- amorphous InGaZnO4 of low density (5.53 g/cm³), Zn atom (bonded to 4 O; 2.88 Å from the defect) at interstitial H (charge -1; as a hydroxyl; nearest metals Ga at 2.4 Å, Zn at 2.5 Å, Zn at 2.5 Å, Zn at 2.9 Å and Ga at 3.1 Å): r2SCAN meta-GGA (remark: not checked against measurements; a learned potential made the glass; it may ionize in a larger cell; metals trap two of the electrons, and in HSE06 such forms are almost never as stable as charge +1; includes a lasting rearrangement of the glass; without the cell's charged background, about 0.2 eV higher per unit of positive charge; with the core hole its sign may differ) initial-state Zn 1s binding-energy shift (relative to its element's mean in the defect-free film) -0.33 eV, initial-state Zn 1s binding-energy shift (relative to the same atom without the defect) -0.28 eV